With DFT-r2SCAN, we obtain for FeBeSi (Fdd2) an E(VB) − E(VB−1) of 0.00 eV. Calculations on C13H11BrF3NO4 (P-1) with r2SCAN+rVV10 yield an E(VB) − E(VB−1) of 0.15 eV. Calculations on Ba2YV3O11 (P21/c) with DFT-r2SCAN yield an E(VB) − E(VB−1) of 0.00 eV. With DFT-r2SCAN, we obtain for La3Mg2TaO9 (P21/c) an E(VB) − E(VB−1) of 0.00 eV.